| formula | symmetry | case | theory | remark | relative energy taking the C2/m atomic ordering with 50% unlike-species pairs as zero [meV atom⁻¹] |
|---|---|---|---|---|---|
| Zr3CN2 | C2/m | - | rSCAN | doubtful: it includes the strain energy of another functional's geometry | -3.312 |
| ZrTa2C3 | C2/m | C2/m order with 44% unlike pairs | PET-MAD-S 1.6 (machine-learned potential) | - | -10.42 |
| Ta2Nb4C3 | C2/m, monoclinic | C2/m atomic arrangement with 44% mixed pairs | SevenNet-0 (machine-learned potential) | - | 4.131 |
| In5Al3N8 | C2/m, monoclinic | C2/m atomic arrangement with 58% mixed pairs | PBEsol | - | 26.10 |